Lu₂CaK₇B₁₅O₃₀ (R32, No. 155) was studied in r2SCAN shifted to the HSE06 gap, where its n⊥c (λ = 589 nm) equals 1.55 and its refractive index along the c axis at 589 nm equals 1.56.
TcCs₂F₇ (C2/c, No. 15) was studied in r2SCAN shifted to the HSE06 gap, where its refractive index at 589 nm in a direction 3° from the a axis equals 1.58, its n (E ∥ b, λ = 589 nm) equals 1.63 and its index of refraction at 589 nm almost perpendicular to the ab-plane equals 1.63.
Within r2SCAN+rVV10 shifted to the HSE06 gap, GaInTeSe (P3m1, No. 156) is found to have a n⊥c (λ = 589 nm) of 3.29 and a refractive index along the c axis at 589 nm of 3.63.
Within r2SCAN shifted to the HSE06 gap, Ti₃PtBa₄O₁₂ (P3m1, No. 156) is found to have a n⊥c (λ = 589 nm) of 2.33 and a refractive index along the c axis at 589 nm of 2.40.
CsOsC3O3Cl3 (P21/c) was studied in r2SCAN shifted to the HSE06 gap, where its refractive index at 589 nm in a direction 15° from the a axis equals 1.78, its n (E ∥ b, λ = 589 nm) equals 1.79 and its n (λ = 589 nm, E at 15° to c) equals 1.82.
Within r2SCAN shifted to the HSE06 gap, CuLi₄TeO₆ (C2, No. 5) is found to have a n (λ = 589 nm, E at 10° to c) of 1.76, a refractive index at 589 nm in a direction 34° from the a axis of 1.82 and a n (E ∥ b, λ = 589 nm) of 1.86.
Within r2SCAN+rVV10 shifted to the HSE06 gap, Hg₃K₂Br₈ (C2/m, No. 12) is found to have a refractive index at 589 nm in a direction 32° from the a axis of 1.84, a n (E ∥ b, λ = 589 nm) of 1.92 and a n (λ = 589 nm, E at 46° to c) of 2.10.
Ag₄K₂Se₃ (C2/m, No. 12) was studied in r2SCAN shifted to the HSE06 gap, where its n (λ = 589 nm, E at 4° to c) equals 2.64, its 589 nm index of refraction with vibration direction approximately normal to (100) equals 2.77 and its n (E ∥ b, λ = 589 nm) equals 2.87.